DFT results

- La2 Mg1 S5 Zn1 [Cmc21], evaluated at temperature T = 300 K: DFT-r2SCAN third-order force as a percentage of the second-order force for classical thermal displacements 18, percentage contribution of four-phonon processes to the scattering of heat-carrying phonons 5, coherences' conductivity κ_C as a percentage of total lattice thermal conductivity 11
- O5 Pb2 Se1 [C2/m], hole carriers: HSE06 + spin-orbit coupling maximum S²σ/τ at 300 K 9.8 ×10¹⁰ W/(m K² s), maximum S²σ/τ at 600 K 18 ×10¹⁰ W/(m K² s), maximum S²σ/τ at 900 K 26 ×10¹⁰ W/(m K² s)
- Ag2 Ba1 Ge1 S1 Te3 [P1]: r2SCAN + spin-orbit coupling (remark: The undoped crystal's own electrons and holes change the coefficient by 10 μV/K or more up to 10¹⁹ per cm³ at 600 K and up to 10¹⁹ at 900 K, and the second set's often at heavier doping and lower temperature too. Those values, of which some even have their sign reversed, hang on the gap, and on giving electrons and holes the same relaxation time. r2SCAN usually makes a gap too narrow. HSE06 gives these bands a gap of 0.65 eV) intrinsic σ/τ at 300 K 0.0076 ×10¹⁸ per Ω m s, intrinsic σ/τ at 600 K 0.24 ×10¹⁸ per Ω m s, intrinsic σ/τ at 900 K 0.97 ×10¹⁸ per Ω m s
- O6 Pt1 Te1 Zn1 [P-31c], hole carriers: HSE06 + spin-orbit coupling maximum S²σ/τ at 300 K 21 ×10¹⁰ W/(m K² s), maximum S²σ/τ at 600 K 25 ×10¹⁰ W/(m K² s), maximum S²σ/τ at 900 K 23 ×10¹⁰ W/(m K² s)